Simulation summary

r2SCAN+D3(BJ) gives Au₂SeCl₂ [P1̄] (remark: doubtful: the gap is so narrow that the bands may be inverted) a hole mass (harmonic mean over directions) of 0.546 m_e.

r2SCAN meta-GGA predicts that ZnHg₂Te₃ [Cmc2₁] (remark: doubtful: the gap is so narrow that the bands may be inverted) has a hole mass (harmonic mean over directions) of 0.061 m_e.

r2SCAN meta-GGA predicts that In₂Al₂AsSb₃ [P1] has a hole mass (harmonic mean over directions) of 0.128 m_e.

r2SCAN+D3(BJ) gives a 2D slab of indium monosulfide [R3̄m] (2 layers) a hole mass (harmonic mean over directions) of 4.701 m_e.